First-principles data

r2SCAN, of the electrons alone, at long wavelengths gives ordered PtSe0.5S0.5 [No. 115] a refractive index of 3.680 and a birefringence of 0.825. r2SCAN, of the electrons alone, at long wavelengths predicts that beta-Na2S2 has a refractive index of 1.932 and a birefringence of 0.364. r2SCAN, of the electrons alone predicts that LiSrP [No. 194] has a refractive index of 2.641 and a birefringence of 0.240. r2SCAN, of the electrons alone gives PbMgSe2 [Pmn21] a refractive index of 3.134 and a birefringence of 0.494. r2SCAN, of the electrons alone, at long wavelengths predicts that Ba2NdSbO6 [No. 148] has a refractive index of 2.004 and a birefringence of 0.016. r2SCAN, of the electrons alone, at long wavelengths predicts that Hg2Ta2O7 [Fd-3m] has a refractive index of 2.487 and a birefringence of 0.000. r2SCAN, of the electrons alone, at long wavelengths gives LiB6C [Amm2] a refractive index of 2.687 and a birefringence of 0.428. r2SCAN, of the electrons alone, at long wavelengths gives GaPO4 [No. 9] a refractive index of 1.528 and a birefringence of 0.006. In experiments on GaPO4 (quartz type, P3121), the refractive index is 1.603 (at 589 nm). r2SCAN, of the electrons alone, at long wavelengths predicts that Rb2GeIBr3 [Cm] has a refractive index of 2.024 and a birefringence of 0.237. r2SCAN, of the electrons alone, at long wavelengths gives Ho9Ti6TaO28 [R-3m] a refractive index of 2.250 and a birefringence of 0.084. r2SCAN, of the electrons alone, at long wavelengths predicts that Cs2YAcS4 [No. 166] has a refractive index of 2.084 and a birefringence of 0.140. r2SCAN, of the electrons alone, at long wavelengths predicts that Li2TlSb [No. 225] has a refractive index of 6.445 and a birefringence of 0.000. r2SCAN, of the electrons alone, at long wavelengths predicts that Na2Sr2Ti4VSi2O16(PO4) [No. 5] has a refractive index of 2.022 and a birefringence of 0.268. r2SCAN, of the electrons alone, at long wavelengths gives Na3CaW4O7N5 [No. 1] a refractive index of 2.619 and a birefringence of 0.255. r2SCAN, of the electrons alone, at long wavelengths gives WO3 [No. 9] a refractive index of 2.096 and a birefringence of 0.008. Experiment gives WO3 (P21/c) a refractive index of 2.5 (single crystal, 298 K, mean of principal indices, modified Chaulnes method) and a size of the birefringence of 0.42 (single crystal, 298 K, maximum birefringence, modified Chaulnes method). r2SCAN, of the electrons alone, at long wavelengths gives RbNa2B3O6 [No. 15] a refractive index of 1.524 and a birefringence of 0.106.